Simulation summary

According to PBEsol on r2SCAN geometries, the recoil ejection of HfBr2 from the surface of (001) face of monoclinic HfO2, reconstructed while bare and then modified by replacing O with 2 Br at 2.8 per nm² (whole-group outward normal kick of HfBr2 (shared ligands counted), surface bonds 3 Hf-O + 2 Br-Hf, Hf depth 2.47 Å below the highest atom, 1.06 nm² cell at 0 K) (remark: not checked against measurements) has a frozen-atom removal energy (to take neutral HfBr2 far away with every atom frozen) of 14.83 eV.